Calculated properties

Sc4AgZn5 (space group P4/mmm), (110) surface, 9.3 Å film / r2SCAN / calculated band gap: 0.00 eV
tetragonal Zr4HfC5 (space group I4/mmm) / r2SCAN / formation energy: -1.08 eV/atom
rhombohedral Y3NO3 (space group R-3m), neutral missing O atom, 28-atom host supercell / DSH / calculated widest gap near the Fermi level: 2.403 eV / calculated gap between filled and empty levels: 2.403 eV
tetragonal Ni5Pt2Fe3 (space group P4/mmm) / HSE06 / net magnetic moment: 1.45 μB/atom
trigonal Hf3ZrC2Sn2 (space group P3m1) / PBEsol / density of states within about 0.4 eV of the Fermi level: 0.357 states/eV per atom
In4Se3S, As substituting for Se (site 3 of 3) in a sheet, 1 in every 12 substituted / r2SCAN (remark: doubtful) / ionization energy: 6.07 eV
trigonal dimagnesium silicate (space group P-3m1), H substituting for O (site 1 of 2), 1 in every 24 substituted / r2SCAN / net spin moment of the cell: 1 μB / largest spin moment on one atom: 0.155 μB
orthorhombic CoRhRuMo (space group Pmm2) / PBEsol / mean distance from Rh to its 12 nearest neighbours: 2.638 Å
IrIn6 (space group P4/mmm), Cd substituting for In (site 1 of 3), 1 in 24 / r2SCAN / substitution energy: 0.03 eV
trigonal Pd3K3Rb3SiC5 (space group P31m), dopant pair: middle / PBEsol (remark: doubtful) / interaction energy of the pair (negative for attraction): 1.029 eV
monoclinic gallium orthovanadate(001) surface (space group C2/m), 12.4-Å-thick slab / HSE06 / mean distance to the nearest neighbour: 1.762 Å / distance between the film's outermost nuclei: 10.79 Å / shortest distance between two atoms: 1.623 Å
In2AlAs3 (space group P-3m1), neutral Al-on-As antisite (next to 6 In), 24-atom cell / PBEsol / mean outward shift of the defect site's first shell of neighbours: 0.078 Å / largest shift of a host atom: 0.108 Å
Ga3AlP2Sb2 (space group P3m1), (11-20) surface, 8.2 Å film / r2SCAN / electron affinity: 3.78 eV
BaNiZnAs2 (space group I-4m2), (100) surface, 6.1 Å film / vdW-DF / density of states within about 0.2 eV of the Fermi level: 0.744 states/eV per atom
tetragonal CuMoTi(100) surface (space group P4/nmm), 4.7-Å-thick slab / HSE06 / density of states within about 0.2 eV of the Fermi level: 0.548 states/eV per atom
cubic AuRhNb6 (space group Pm-3), Pd substituting for Au, 1 in every 4 substituted / vdW-DF2 (remark: doubtful: it includes the strain energy of another functional's geometry) / substitution energy: -0.33 eV